Compound & Case & Method & Remark & Result \\
\hline
gaseous Os(OH)3⁻ & anion of: trihydroxoosmium & ωB97M-V//ωB97X-D3(BJ) & a ground state's spin is unsure & GS spin multiplicity 1 \\
Si & pair made of the F interstitial and substitutional Pt, charge 0, spin 1/2, about Cs symmetry, nucleus: Si with 4 Si at 2.34 to 2.37 Å, 4.02 Å from the atom with the most spin, mean of 2 alike & PBEsol on HSE06 geometries & not a gapped ground state in this method; sensitive to the k-mesh; the isotropic part lacks core polarization & isotropic hyperfine interaction with the ²⁹Si nucleus -10.4 MHz; ²⁹Si anisotropic hyperfine parameter b (with A∥ = a + 2b) -2.42 MHz \\
isolated neutral Tc–Ir atom pair & lowest-energy state found, with respect to the isolated atoms & scalar-relativistic PBE0 & not checked against measurements; lacks spin-orbit coupling, which matters here & two-body interaction energy at 1.1 Å separation 141.5 eV; two-body interaction energy at 1.2 Å separation 84.30 eV; two-body interaction energy at 1.3 Å separation 48.97 eV; two-body interaction energy at 1.4 Å separation 27.34 eV; two-body interaction energy at 1.5 Å separation 14.22 eV; two-body interaction energy at 1.6 Å separation 6.393 eV \\
RuI* + * → Ru* + I* on Ru(0001), with * a surface site & - & r2SCAN+rVV10//rev-vdW-DF2 & this method puts whole depositions too far uphill; a pose with a barely broken bond is lower & reaction energy with each species adsorbed separately -0.57 eV \\